First-principles data

Q: What does HSEsol give for triclinic Al<sub>31</sub>As<sub>16</sub>Bi<sub>2</sub>Sb<sub>15</sub> (P1)?
A: The calculated band-gap energy (incl. SOC) is 0.58 eV and the energy above the convex hull of competing phases is 49 meV atom⁻¹.